isolated neutral He–Mg diatomic system, lowest state found, referenced to the free atoms by scalar-relativistic r²SCAN (remark: not checked against measurements) -> interaction energy (0.05 Å apart) 5043.3 eV, interaction energy (0.07 Å apart) 3249.6 eV, interaction energy (0.1 Å apart) 1966.9 eV, interaction energy (0.125 Å apart) 1396.2 eV, interaction energy (0.15 Å apart) 1032.3 eV, interaction energy (0.2 Å apart) 612.8 eV
an isolated pair of neutral Xe and Tl atoms, lowest electronic state found, relative to the separate atoms by scalar-relativistic CCSD(T) (remark: not checked against measurements) -> interaction energy (1.1 Å apart) 250.8 eV